Computed values

We ran dielectric-dependent PBE0 on the Al2O3/GaAs interface (remark: a learned potential made the glass; this method failed its lab check) and found that its calculated Eg (insulator) is 7.250 eV.
When the Mg0.6Sc0.4O1.2/4H-SiC interface is calculated with dielectric-dependent PBE0 (remark: a learned potential made the glass), the calculated Eg (insulator) is 5.870 eV.
We ran dielectric-dependent PBE0 on amorphous Ta0.9Pr0.1O2.4 on GaN (remark: a learned potential made the glass; 4f levels left out) and found that its calculated Eg (insulator) is 5.580 eV.
When amorphous Ti0.8Si0.2O1.71N0.19 on GaN is calculated with dielectric-dependent PBE0 (remark: a learned potential made the glass), the calculated Eg (insulator) is 4.663 eV.
When the BN0.39O0.91/Si interface is calculated with dielectric-dependent PBE0 (remark: a learned potential made the glass; this method failed its lab check), the calculated Eg (insulator) is 8.108 eV.
We ran dielectric-dependent PBE0 on the HfN0.52O1.22/GaN interface (remark: a learned potential made the glass) and found that its calculated Eg (insulator) is 4.311 eV.
We ran dielectric-dependent PBE0 on the B0.5Ti0.5O1.5N0.17/4H-SiC interface (remark: a learned potential made the glass) and found that its calculated Eg (insulator) is 5.074 eV.
When the Ti0.8Tb0.2O1.16N0.5/GaN interface is calculated with dielectric-dependent PBE0 (remark: a learned potential made the glass; 4f levels left out), the calculated Eg (insulator) is 3.206 eV.
We ran dielectric-dependent PBE0 on the Si0.9B0.1O1.95/InAs interface (remark: a learned potential made the glass; this method failed its lab check) and found that its calculated Eg (insulator) is 10.020 eV.
We ran dielectric-dependent PBE0 on the Zr0.6Hf0.4O1.22N0.52/GaN interface (remark: a learned potential made the glass) and found that its calculated Eg (insulator) is 3.941 eV.
We ran dielectric-dependent PBE0 on the Y0.8Ti0.2O1.6/GaN interface (remark: a learned potential made the glass) and found that its calculated Eg (insulator) is 5.505 eV.
When the Zr0.9Ta0.1O2.05/4H-SiC interface is calculated with dielectric-dependent PBE0 (remark: a learned potential made the glass), the calculated Eg (insulator) is 5.445 eV.
When the Sc0.6La0.4O1.5/GaN interface is calculated with dielectric-dependent PBE0 (remark: a learned potential made the glass), the calculated Eg (insulator) is 5.623 eV.
When amorphous Hf0.6Si0.4O1.45N0.36 on InAlAs2 is calculated with dielectric-dependent PBE0 (remark: a learned potential made the glass; this method failed its lab check), the calculated Eg (insulator) is 5.734 eV.
When amorphous Ga0.6Al0.4O1.09N0.27 on Si is calculated with dielectric-dependent PBE0 (remark: a learned potential made the glass; this method failed its lab check), the calculated Eg (insulator) is 4.352 eV.
We ran dielectric-dependent PBE0 on the Si0.1Hf0.9O2/WSe2 monolayer interface (remark: a learned potential made the glass; this method failed its lab check) and found that its calculated Eg (insulator) is 6.480 eV.
We ran dielectric-dependent PBE0 on the Al0.5Ho0.5O1.29N0.14/4H-SiC interface (remark: a learned potential made the glass; 4f levels left out) and found that its calculated Eg (insulator) is 5.314 eV.
When the La0.7B0.3O1.09N0.27/4H-SiC interface is calculated with dielectric-dependent PBE0 (remark: a learned potential made the glass), the calculated Eg (insulator) is 4.403 eV.
When amorphous Er0.5Si0.5O1.27N0.32 on monolayer MoS2 is calculated with dielectric-dependent PBE0 (remark: a learned potential made the glass; this method failed its lab check; 4f levels left out), the calculated Eg (insulator) is 5.668 eV.
When amorphous Hf0.6Y0.4O1.8 on GaN is calculated with dielectric-dependent PBE0 (remark: a learned potential made the glass), the calculated Eg (insulator) is 6.225 eV.
We ran dielectric-dependent PBE0 on the Zr0.8Al0.2O1.16N0.5/GaN interface (remark: a learned potential made the glass) and found that its calculated Eg (insulator) is 4.027 eV.
When the Sr0.7Sc0.3O1.15/GaN interface is calculated with dielectric-dependent PBE0 (remark: a learned potential made the glass), the calculated Eg (insulator) is 4.802 eV.
We ran dielectric-dependent PBE0 on the CaO/MoSe2 monolayer interface (remark: a learned potential made the glass; this method failed its lab check) and found that its calculated Eg (insulator) is 4.768 eV.
We ran dielectric-dependent PBE0 on amorphous Tb0.6Hf0.4O1.7 on GaN (remark: a learned potential made the glass; 4f levels left out) and found that its calculated Eg (insulator) is 5.902 eV.